Crystal  System  Theory  Remark  Cation sublattice layer spacing L1–L2 (L1 at the surface, both faces averaged) [Å]  Cation sublattice layer spacing L2–L3 (L1 at the surface, both faces averaged) [Å]  Cation sublattice layer spacing L3–L4 (L1 at the surface, both faces averaged) [Å]
free-standing (110) slab of tetragonal (P42/nmc) ZrO₂ with 6 cation layers  indexed on a 3.6 × 3.6 × 5.2 Å cell, with 1 HF taken up on each face per 26 Å² cell  r²SCAN+rVV10  not checked against measurements; it may have no barrier to the lower form; only metastable  2.607  2.540  2.558
unsupported (010) nanosheet comprising 6 cationic layers of m-Hf₀.₅Zr₀.₅O₂ (P21/c)  Hf and Zr in alternate planes, bare  r²SCAN+rVV10  not checked against measurements  2.396  2.655  2.585